- Ba5Sb2O2 in #123: HSE06 atomic volume 33.5 Å3/atom
- Tm2BaO4 in #62: r2SCAN density 8.59 g/cm3, ΔE vs. competing phases -11 meV/atom
- ordered Sc2Se0.5S2.5 in #12, Te_S center: the study of a defect in HSE06 (in r2SCAN's lattice) HSE06 donor charge transition level below the conduction band minimum 0.38 eV, HSE06-calculated depth ΔE of the deepest defect level from the closer of Ec and Ev 0.47 eV
- Pt2LuSi2 (103) surface in #139: r2SCAN electron work function 4.29 eV
- neodymium(III) tungstate in #15: HSE06 (remark: 4f levels left out) calculated minimum vertical gap between the valence and conduction bands 5.40 eV, calculated Eg (with SOC) 5.27 eV
- Cu6ZrSi2 (112) surface in #123: r2SCAN γ_surf 1.49 J/m^2
- HgCu4Gd in #216: r2SCAN max. atomic moment 7.08 Bohr magnetons, saturation magnetization 0.00 T, abs((N_↑ − N_↓)/(N_↑ + N_↓)) at EF 0.00 %, energy change from FM to the most stable non-FM ordering -14 meV per magnetic atom
- LuNi in Pnma: r2SCAN+rVV10 atomic volume 18.1 Å3/atom